DFT results

Crystal & Symmetry & System & Theory & Remark & Result \\
\hline
CdZn7O8 & P3m1, #156 & +1% biaxial strain in the (11-20) plane & HSE & - & calculated smallest direct gap 1.702 eV; total energy per atom referenced to zero strain 1.438 meV/atom; average in-plane normal stress (+ tensile, − compressive) 1.958 GPa \\
α-titanium & - & +4.5% shear strain between [0001] and [11-20] & GGA-PBEsol & doubtful: the average over energy may be far from the value at the Fermi level itself, and can even change the other way & DOS near E_F (about ±0.2 eV) 1.144 states/eV per atom \\
Hf2In2C & R-3m, #166 & +3% biaxial strain in the (0001) plane, other dimensions held & r2SCAN+SOC & - & calculated energy band gap 0.0 eV \\
Pb3Nb2HfO9 & P-3m1, #164 & - & GGA-PBEsol & without LO-TO splitting & maximum zone-center phonon frequency (no LO-TO splitting) 740 1/cm \\
VCrO2 & R-3m, #166 & - & r2SCAN+SOC & not the ground state & DOS near E_F (about ±0.2 eV) 0.675 states/eV per atom; maximum local spin moment 3.046 μ_B; maximum on-site orbital magnetic moment (absolute value) 0.026 μ_B \\
Ag5Sn3 & C2/m, #12 & - & PET-OMAD-S (machine-learned potential) & - & bulk modulus 74 GPa \\
Mo3NbSe8 & P-6m2 & - & r²SCAN & - & DOS near E_F (about ±0.4 eV) 0.222 states/eV per atom \\
Ca2CuInO3S & P4/nmm, #129 & on the lattice of Sr2CuInO3S & LDA+U & - & calculated energy band gap 0.3 eV \\
CsRbZn2SbP & P-3m1 & - & PET-OMat-S (machine-learned potential) & - & formation energy -0.3 eV per atom \\
FeSi2C6P6 & P-31m & - & rVV10 & - & average electron effective mass 0.45 m_0 \\
Hf5Ir & C2/m & - & GGA-PBEsol & - & DOS near E_F (about ±0.2 eV) 1.089 states/eV per atom; G_H 59.01 GPa; Hill-averaged Young's modulus 153.2 GPa; ν_VRH 0.298; polycrystalline longitudinal elastic wave velocity v_l 3.685 km s⁻¹; polycrystalline transverse sound velocity 1.976 km s⁻¹ \\
BaZrN2 & R-3m, #166 & -1.6% biaxial strain in the (10-10) plane & r²SCAN & doubtful: the average over energy may be far from the value at the Fermi level itself, and can even change the other way & DOS near E_F (about ±0.2 eV) 0.082 states/eV per atom \\